At the r2SCAN+rVV10 level, the half-Heusler HfCoBi(331) surface (spin polarisation off) (remark: may be polar) shows an E_surf of 2.03 J/m^2.
At the r2SCAN+rVV10 level, the SiSeS(001) surface (Pmmn, #59) shows an ionization energy of 5.02 eV.
At the HSE06 hybrid DFT level, ZnInAl3As4Se (Cm, #8) shows a formation energy per atom of -0.59 eV atom⁻¹.
At the r2SCAN meta-GGA level, Li4RhAu6Si6 (Im-3m) shows a crystallographic density Dx of 9.31 g cm⁻³, an E_hull (compound itself excluded from the hull) of 94 meV per atom, a cohesive energy Ec of 3.84 eV atom⁻¹ and a density of states at the Fermi level of 0.22 per eV per atom.
According to r2SCAN meta-GGA, the (001) surface of NiP2 (Pbca) (no spin) has an E_surf of 1.11 J/m^2.
At the r2SCAN+rVV10 level, NaHTe (P21/m, #11) shows a net spin moment of 0.00 μ_B/atom.
At the perturbation theory (r2SCAN) level, cuprite dicopper oxide (temperature: 600, bands: hse06, carriers: holes, doping: 21) shows a clamped-ion permittivity ε∞ used for AMSET transport calculations of 8.3.
At the HSE06 hybrid DFT level, ordered Hg0.25Cd0.5Zn0.25Sb (I212121, #24) shows a volume per atom of 40.5 Å³/atom.
At the r2SCAN meta-GGA level, HfVTe (P4/nmm, #129) shows a K0 of 44 GPa.
According to r2SCAN meta-GGA, NiAs-type AlAs (P63/mmc) (remark: without scattering by electrons; metallic, and in good metals electrons carry most of the heat; the lattice part leaves out scattering by electrons, so may be too high) has a Wiedemann–Franz estimate of κe at T = 300 K of 19.00 W/(m·K), a κL along a at 300 K (BTE, r2SCAN) of 3.94 W/(m·K), a lattice thermal conductivity along the b axis at 300 K (BTE, r2SCAN) of 3.94 W/(m·K), a lattice thermal conductivity along [001] at 300 K obtained by solving the BTE with r2SCAN force constants of 5.95 W/(m·K), an isotopically pure average lattice thermal conductivity at 300 K (r2SCAN, BTE) of 4.61 W/(m·K) and a phonon thermal conductivity κph in the direction where it is highest, from the Boltzmann equation with r2SCAN at 300 K of 5.95 W/(m·K). Experiment gives AlAs (sphalerite, F-43m) a thermal conductivity of 84 W/(m K) (300 K). Experiment gives AlAs (zincblende, F-43m) a thermal conductivity of 91 W/(m K) (298 K).
At the DD-RSH-CAM level, MgAl2SiF12 (R-3, #148) shows a computed band gap Eg of 14.23 eV.
According to r2SCAN's bands fitted to HSE06's (with spin-orbit coupling), ordered Sn0.75Ge0.25 (I-42d, #122) (temperature: 300, bands: hse06, doping: 20) has an Eg used (HSE06+SOC, < 0 for band overlap) of 0.02 eV.
According to HSE06, on the structure from r2SCAN+rVV10, IrAsS (Pca21) has an electronic contribution to the relative permittivity at the HSE06 level of 12.40.
According to r2SCAN meta-GGA, the Tl2GaGe2Si2BO12(100) surface (I41, #80) has an ionization energy of 6.78 eV.
According to r2SCAN meta-GGA, YIn6HfO12 (R-3, #148) has a volume per atom of 13.6 Å³/atom.
According to strained cells' levels (r2SCAN, without spin-orbit coupling), Mg6As3P (P42/nmc) has a deformation potential Ξ of the conduction band of 2.6 eV.